DFT results

Q: What does r²SCAN+rVV10 give for the Ga8 P8 Po1 Se31(1-11) surface [#1]?
A: The specific surface energy is 0.17 J/m².

Task: estimate the r²SCAN+rVV10, without spin-orbit coupling, over all directions result for MgGa2SiN4 [I-42m].
Answer: conduction-band effective mass 0.29 m0

Q: What does r²SCAN give for RuRh2 [I4/mmm]?
A: The ρ_calc is 12.45 g/cm3, the energy relative to competing phases is 9 meV/atom, the cohesion energy is 5.72 eV atom⁻¹ and the DOS at EF is 0.93 per eV per atom.

Task: estimate the r²SCAN+rVV10 result for the Hf1 Se1 Si1(001) surface [#129] (slab: large).
Answer: E_ads(H) with this run's functional 0.80 eV